Simulation summary

With PBEsol, we obtain for Mg2Hg3Se5 (I-4m2) (on the lattice of Mg2Hg3S5) a median photon energy hν for optical transitions of 4.541 eV.
Calculations on ScAlPAs (Cm) with PBEsol yield a median photon energy hν for optical transitions of 2.068 eV.
With PBEsol, we obtain for SiC2N4 (Pn-3m) (+1.2% (111) biaxial strain) a median photon energy hν for optical transitions of 5.949 eV, an E_strain of 0.007 meV atom⁻¹ and a ⟨σ∥⟩ (tension positive) of -0.022 GPa.
With r²SCAN, we obtain for pyrite-type GeN2 (Pa-3) a median photon energy hν for optical transitions of 8.701 eV.